Calculated properties

Task: estimate the r2SCAN with HSE06 band edges result for substitutional Zr in cubic diamond (carbon).
Answer: highest stable charge state 1 e and lowest stable charge state q -1 e

Q: What does r2SCAN+rVV10 give for a bilayer of α-In2Se3 (fourfold side up) on α-In2Se3 (fourfold side down) midway between AbBcA BaCcB and AbBcA CbAaC stacking (sites lettered from the bottom, anions in capitals) (remark: not checked against measurements; a layer's own planes slip at some shifts, so it may keep its form only by symmetry)?
A: The E_tot − E_tot(AbBcA BaCcB stacking) is 21.91 meV per unit cell and the vertical distance between the nearest atomic planes of adjacent layers is 3.210 angstrom.

Q: What does LAK give for Na2Au (I4/mcm) (r2SCAN structure)?
A: The ρλ along the a axis at constant λ is 24.9 ×10⁻¹⁶ Ω m², the c-axis ρ₀λ figure of merit in the constant-mean-free-path approximation is 9.02 ×10⁻¹⁶ Ω m² and the ρ·λ (constant-MFP model, with ρ taken as 3/Tr σ) is 15.7 ×10⁻¹⁶ Ω m².

Q: What does optB88-vdW//r2SCAN+rVV10 give for the reaction Ru(tmm)(CO)3 → Ru(tmm)(CO)2* + CO* (Ru(tmm)(CO)3 = tricarbonyl(trimethylenemethane)ruthenium) at a full inhibitor layer of acetylacetone (enol) (bound by Hacac → C5H7O2* + ½ H2; 2.5 per nm²) on clean Ru(0001) surface (1.57 nm² cell) (remark: not checked against measurements; the inhibitors move aside, over an unknown barrier; the top may be a constrained point on the way into the layer)?
A: The saddle-point energy relative to the isolated reactants is 0.41 eV and the inhibitor-induced shift in transition-state energy (inhibited minus uninhibited surface, each at its best site) is 3.55 eV.

Q: What does harmonic transition-state theory on optB88-vdW//rev-vdW-DF2 give for the decomposition of surface-bound CHCHCCHCH to surface-bound CHCHCCHC and hydrogen adatom on Ni(111) (remark: the same calculation in rev-vdW-DF2 missed its lab check on barriers)?
A: The log₁₀ of the forward rate constant kf (s⁻¹) at 200 °C is 6.0, the log₁₀ of the forward rate constant kf (s⁻¹) at 300 °C is 7.3, the log₁₀ of the forward rate constant kf (s⁻¹) at 400 °C is 8.2 and the log10 of the reverse rate coefficient in s⁻¹ per surface site at 300 °C, for unit coverages of the reacting species is 8.0.

Q: What does DD-PBE0 on HSE06 geometries give for C on Si's site next to interstitial C in diamond cubic Si (Fd-3m) (charge -1, spin 1/2, about C2v symmetry, nucleus: Si with 1 C at 1.89 Å and 3 Si at 2.35 to 2.42 Å, 1.89 Å from the atom with the most spin, mean of 2 alike) (remark: the isotropic part lacks core polarization)?
A: The isotropic ²⁹Si hyperfine parameter A_iso is 27.1 MHz and the anisotropic ²⁹Si hyperfine constant b (A∥ = a + 2b) is -0.52 MHz.

Q: What does ωB97M-V//ωB97X-D3(BJ) give for gaseous WCl3(OH) (name: trichloro(hydroxo)tungsten) (remark: the singlet is spin-contaminated, so the true gap is probably about twice this)?
A: The electronic energy difference (singlet minus triplet) is 0.31 eV.

Task: estimate the ωB97M(2)//PBE0-D3(BJ) result for the gas-phase reaction V(OtBu)4 + H2O → V(OH)(OtBu)3 + tBuOH (remark: not checked against measurements; the barrier from the reactants' complex may be much higher).
Answer: single-step enthalpy barrier at 298 K from separated reactants 40.6 kJ mol⁻¹

Q: What does transition-state theory on optB88-vdW//r2SCAN+rVV10 give for MoO2Cl2 adsorbed on a full inhibitor layer of acetylacetone (enol) (bound by Hacac → C5H7O2* + ½ H2; 2.7 per nm²), less one molecule per cell, on clean Co(0001) surface (1.47 nm² cell) (remark: not checked against measurements; with estimated vibrations)?
A: The activation energy for molecular desorption from the Arrhenius equation at 400 °C is 2.01 eV, the base-10 logarithm of the rate constant for desorption of the intact molecule in s⁻¹ at 250 °C is -2.1, the base-10 logarithm of the rate constant for desorption of the intact molecule in s⁻¹ at 400 °C is 2.2 and the base-10 logarithm of the rate constant for desorption of the intact molecule in s⁻¹ at 550 °C is 4.9.

Q: What does ωB97M-V/SMD//B3LYP-D4 give for the reaction of liquid water with Si(GeH3)3-H (a cluster model of SiGe) that breaks the Si-H bond (3 further explicit waters, in pure water, associative path) (remark: this method missed its lab check; the change with temperature is unreliable)?
A: The largest free energy barrier at 80 °C measured from the reactants or any preceding minimum is 153.9 kJ mol⁻¹, the lg(k/s⁻¹) per bond from Eyring theory in pure H2O at 80 °C is -9.9, the largest free energy barrier at 160 °C measured from the reactants or any preceding minimum is 167.9 kJ mol⁻¹ and the lg(k/s⁻¹) per bond from Eyring theory in pure H2O at 160 °C is -7.3.

Q: What does rev-vdW-DF2//r2SCAN+rVV10 give for the reaction Ti* + SiF4(g) → [1 Si in Ti's place]* + TiF4(g) at a top Ti atom (originally bonded to 5 O) on bare TiO2 anatase (101) (1.55 nm² cell) (remark: not checked against measurements)?
A: The reaction energy for the conversion step is 1.02 eV.

Q: What does r2SCAN+rVV10 give for a C atom (in CO2; bonded to 2 O, and to C of the surface) of reacted CO2 (turned into C2H3O2 (with CH3 from the slab, on Si)) on α-cristobalite SiO2(101) with 2.4 OSiMe3 and 2.4 OH per nm² (coverage 0.61 per nm²) (remark: one of several forms of this termination; other products may be lower)?
A: The shortest C–O bond is 1.21 angstrom, the longest C-O bond distance is 1.36 angstrom, the d(C–C) to the surface is 1.49 angstrom and the z coordinate relative to the highest non-hydrogen atom of the slab without adsorbate is -0.3 angstrom.